Computed values

compound & symmetry & method & result \\
\hline
K4BiPu3O12 & I4/mmm & r²SCAN shifted to the HSE06 gap & static refractive index n(0) 2.42; ε$_{inf}$ 5.85; refractive index at a wavelength of 589 nm 2.72; Δn(λ → ∞) 0.087; birefringence at a wavelength of 589 nm 0.223; photon energy hν at the 1 per micron onset of direct absorption 1.80 eV \\
TlSr$_{2}$PuBr$_{8}$ & P2/m, no. 10 & r²SCAN+U & average Tl Bader charge 0.71 e; average Sr Bader charge 1.61 e; average Pu Bader charge 1.97 e; average Br Bader charge -0.74 e \\
InGaSeS$_{2}$ & Cmc2$_{1}$, no. 36 & r²SCAN+rVV10 & shear modulus μ 21.3 GPa; modulus of elasticity in tension 53.9 GPa; Poisson's ratio 0.27; crystallographic density D$_{x}$ 4.66 g/cc; bulk modulus 32.5 GPa; universal anisotropy 2.2 \\
Na3ZnB5O10 & P21/c & r²SCAN shifted to the HSE06 gap & n(589 nm) at 22° from the a axis 1.54; b-axis refractive index at 589 nm 1.56; refractive index n for 589 nm light polarised at 46° to the c axis 1.56 \\
Sr$_{2}$Cu$_{2}$SbAs & P$\bar{6}$m2, no. 187 & DFT (r2SCAN) & formation energy from the elements -0.9 eV atom⁻¹ \\
PrTa$_{3}$O$_{9}$ & P2$_{1}$/m, no. 11 & DFT (r2SCAN) & valence-band separation E$_{v1}$ − E$_{v2}$ 0.00 eV \\
C$_{16}$H$_{18}$CuO$_{10}$ & P$\bar{1}$, no. 2 & r²SCAN+rVV10 & energy above the convex hull 171 meV per atom; cohesive energy 4.92 eV atom⁻¹; crystallographic density D$_{x}$ 1.77 g/cc \\
ZrMnCoP$_{2}$ & I$\bar{4}$m2, no. 119 & DFT (r2SCAN) & mean imaginary dielectric constant ε₂ due to interband transitions at wavelengths of 800 to 2500 nm 37 \\
Tl$_{3}$Y$_{2}$BiS$_{6}$ & C2/m, no. 12 & r²SCAN with spin–orbit coupling & spin splitting of the valence band 0.00 meV; k-linear spin-splitting coefficient of the valence band 0.00 eV Å; spin splitting of the conduction band 0.00 meV; spin-splitting coefficient α$_{CB}$ 0.00 eV Å \\
C17H15N2O2 & Cc & r²SCAN+rVV10 shifted to the HSE06 gap & static refractive index n(0) 1.91; ε$_{inf}$ 3.63; refractive index at a wavelength of 589 nm 2.02; Δn(λ → ∞) 0.529; birefringence at a wavelength of 589 nm 0.701; photon energy hν at the 1 per micron onset of direct absorption 3.09 eV \\
ScIrBi & F$\bar{4}$3m, no. 216 & DFT (r2SCAN) & mean Bader atomic volume of scandium 11.6 Å3; mean Bader atomic volume of iridium 27.8 Å3; mean Bader atomic volume of bismuth 27.4 Å3 \\
KNa2CrO4 & I222 & r²SCAN+U & m$_{e}$* 4.60 m_0 \\